r2SCAN+rVV10 run on bare β-Si3N4(0001), surface N atom (bonded to 2 Si, and to Si of the adsorbate; 0.2 Å below the adsorbate-free surface's top heavy atom) beside reacted SiF4 (split into F3Si (on N and Si) and F (on Si)), coverage 0.67 per nm² (remark: the surface is metastable, as it has a lower form; other products may be lower) finished: shortest N–Si bond length = 1.75 Å, max. N-Si bond distance = 1.78 Å, N–Si bond length to the adsorbate = 1.67 Å